First-principles data

Q: What does GGA-PBEsol give for Mg3ZnS4(11-20) surface [P-6m2] (10.6 Å thick film)?
A: The ⟨dNN⟩ is 2.391 Å, the distance between the top and bottom atomic planes of the slab is 8.796 Å and the shortest nearest-neighbor distance is 2.269 Å.

Q: What does GGA-PBE give for the (010) surface plane of lautite (CuAsS) (5.7 Å thick film)?
A: The ⟨dNN⟩ is 2.217 Å, the distance between the top and bottom atomic planes of the slab is 4.089 Å and the shortest nearest-neighbor distance is 2.166 Å.

Q: What does GGA-PBEsol give for MoB2(10-10) surface [P6_3/mmc] (7.6 Å thick film)?
A: The ⟨dNN⟩ is 1.886 Å, the distance between the top and bottom atomic planes of the slab is 5.475 Å and the shortest nearest-neighbor distance is 1.665 Å.

Q: What does PBE+D3(BJ) give for a nanosheet of HfO2 [P-3m1] (1 ML)?
A: The ⟨dNN⟩ is 2.101 Å, the z_max − z_min of the atomic positions is 1.935 Å and the cell length a is 3.230 Å.

Q: What does GGA-PBE give for VCrPt4(100) surface [C2/m] (12.6 Å thick film) (remark: not the ground state)?
A: The ⟨dNN⟩ is 2.672 Å, the distance between the top and bottom atomic planes of the slab is 11.14 Å and the shortest nearest-neighbor distance is 2.634 Å.

Task: estimate the GGA-PBEsol result for the (010) surface of TiNbGe2 [Cmmm] (4.7 Å film).
Answer: ⟨dNN⟩ 2.604 Å, distance between the top and bottom atomic planes of the slab 2.323 Å and shortest nearest-neighbor distance 2.588 Å

Q: What does GGA-PBE give for LaCoSi(100) surface [P4/nmm] (8.1 Å thick film)?
A: The ⟨dNN⟩ is 2.464 Å, the distance between the top and bottom atomic planes of the slab is 6.389 Å and the shortest nearest-neighbor distance is 2.273 Å.

Q: What does PBE+D3(BJ) give for a sheet of TaMoSe4 [C2/m] (1 layer)?
A: The ⟨dNN⟩ is 2.560 Å, the z_max − z_min of the atomic positions is 3.355 Å, the cell length a is 3.367 Å and the b-axis lattice constant is 5.838 Å.

Q: What does GGA-PBEsol give for TiSnO4(100) surface [Pmn2_1] (4.6 Å thick film)?
A: The ⟨dNN⟩ is 1.869 Å, the distance between the top and bottom atomic planes of the slab is 3.803 Å and the shortest nearest-neighbor distance is 1.776 Å.

Q: What does GGA-PBE give for a (0001) film of Li3Bi (about 8 Å thick, with Na for the outermost Li)?
A: The ⟨dNN⟩ is 2.864 Å, the z_max − z_min of the atomic positions is 7.474 Å and the substituent–host NN distance in the slab is 2.993 Å.

Q: What does PBE+D3(BJ) give for a nanosheet of Al2SeS [R3m] (1 ML)?
A: The ⟨dNN⟩ is 2.384 Å, the z_max − z_min of the atomic positions is 4.819 Å and the cell length a is 3.639 Å.

Task: estimate the GGA-PBEsol result for ZrN(10-10) surface [P6_3/mmc] (11.0 Å thick film).
Answer: ⟨dNN⟩ 2.241 Å, distance between the top and bottom atomic planes of the slab 9.480 Å and shortest nearest-neighbor distance 2.169 Å

Task: estimate the GGA-PBE result for HfTa2C3(10-10) surface [P-3m1] (5.5 Å thick film).
Answer: ⟨dNN⟩ 2.048 Å, distance between the top and bottom atomic planes of the slab 4.356 Å and shortest nearest-neighbor distance 1.990 Å

Q: What does GGA-PBE give for Sc3In2GaN6(100) surface [C2/m] (4.8 Å thick film)?
A: The ⟨dNN⟩ is 2.134 Å, the distance between the top and bottom atomic planes of the slab is 3.562 Å and the shortest nearest-neighbor distance is 2.066 Å.

Q: What does GGA-PBEsol give for CoPd(10-10) surface [R-3m] (4.6 Å thick film)?
A: The ⟨dNN⟩ is 2.416 Å, the distance between the top and bottom atomic planes of the slab is 3.469 Å and the shortest nearest-neighbor distance is 2.326 Å.

Task: estimate the PBE+D3(BJ) result for a sheet of HfSnSe3Te [Cm] (2 layers).
Answer: ⟨dNN⟩ 2.719 Å, z_max − z_min of the atomic positions 9.800 Å and average spacing between neighboring layers 6.316 Å

Q: What does r²SCAN give for β-Sn3N4(0001) surface (6.9 Å thick film)?
A: The ⟨dNN⟩ is 1.996 Å, the distance between the top and bottom atomic planes of the slab is 5.904 Å and the shortest nearest-neighbor distance is 1.960 Å.

Q: What does GGA-PBEsol give for Ta2AsP(010) surface [Imm2] (8.5 Å thick film)?
A: The ⟨dNN⟩ is 2.512 Å, the distance between the top and bottom atomic planes of the slab is 7.074 Å and the shortest nearest-neighbor distance is 2.445 Å.

Task: estimate the PBE+D3(BJ) result for a nanosheet of CuInP2Se6 [P-31c] (1 ML).
Answer: ⟨dNN⟩ 2.314 Å, z_max − z_min of the atomic positions 3.424 Å and cell length a 6.358 Å

Task: estimate the LDA result for Ga3Al2P3As2(11-20) surface [R3m] (3.9 Å thick film).
Answer: ⟨dNN⟩ 2.304 Å, distance between the top and bottom atomic planes of the slab 2.612 Å and shortest nearest-neighbor distance 2.263 Å

Task: estimate the r²SCAN result for AlAs(110) surface (8.0 Å thick film).
Answer: ⟨dNN⟩ 2.432 Å, distance between the top and bottom atomic planes of the slab 6.484 Å and shortest nearest-neighbor distance 2.422 Å

Task: estimate the GGA-PBEsol result for HfTi2N3(10-10) surface [P-3m1] (7.9 Å thick film).
Answer: ⟨dNN⟩ 2.018 Å, distance between the top and bottom atomic planes of the slab 6.754 Å and shortest nearest-neighbor distance 1.942 Å

Q: What does GGA-PBE give for the (010) surface of GaAlSb2 [Cm] (11.2 Å film)?
A: The ⟨dNN⟩ is 2.768 Å, the distance between the top and bottom atomic planes of the slab is 9.281 Å and the shortest nearest-neighbor distance is 2.681 Å.

Task: estimate the GGA-PBEsol result for the (001) surface of NaLaO2 [I41/amd] (14.2 Å film).
Answer: ⟨dNN⟩ 2.384 Å, distance between the top and bottom atomic planes of the slab 11.31 Å and shortest nearest-neighbor distance 2.310 Å